First-principles data

r²SCAN predicts that an O atom (bonded to 1 In, 1 Ga and 1 Zn at 1.82 to 2.10 Å) (the lower in coupling of 2 such) in low-density amorphous InGaZnO4 (4.75 g/cm³) (non-defective cell, melt-quench realization 8) (remark: such values missed their lab check; a learned potential made the glass) has a ¹⁷O quadrupolar coupling constant C_Q of 5.43 MHz and a η_Q of 0.20.